| Formula | Case | Method | Remark | Result |
|---|---|---|---|---|
| wurtzite Al0.67Sc0.33N with B on 8.33% of the cation sites | (0001) film at -1% biaxial strain, one quasi-random Al28Sc16B4N48 cell, uniform polarization reversal through the layered hexagonal structure | r²SCAN | not checked against measurements | barrier height for polarization switching 257.5 meV per formula unit; energy of the switched state relative to the initial state, with the dopant sites unchanged 19.9 meV per formula unit |
| polar orthorhombic (Pca21) Hf0.5Zr0.5O2 with Y on 6.25% of the cation sites and F on 3.12% of the anion sites | stress-free, one quasi-random Hf15Zr15Y2O62F2 cell, uniform polarization reversal with oxygen crossing the cation planes, through Pbcm | r2SCAN+rVV10 | not checked against measurements | barrier height for polarization switching 141.2 meV per formula unit; energy of the switched state relative to the initial state, with the dopant sites unchanged 0.9 meV per formula unit; P_s along c (ΔP/2) 65.2 μC/cm2 |
| polar orthorhombic (Pca21) ZrO2 with Y on 6.25% of the cation sites and compensating vacancies on 1.56% of the O sites | (001) film at +3% biaxial strain, one quasi-random Zr30Y2O63 cell, lowest unconstrained path found for polarization reversal in 32 formula units | r2SCAN+rVV10 | not checked against measurements; the path passes a structure below both polar states; its saddle is one of uniform reversal | barrier height for polarization switching 15.4 meV per formula unit |
| polar o-Hf0.5Zr0.5O2 with 6.25% of the cations replaced by Ge | (111) film at -2% biaxial strain, one quasi-random Hf15Zr15Ge2O64 cell, uniform polarization reversal through the tetragonal structure | r2SCAN+rVV10 | not checked against measurements; the path passes a structure below both polar states; the tetragonal structure is distorted | barrier height for polarization switching 18.1 meV per formula unit |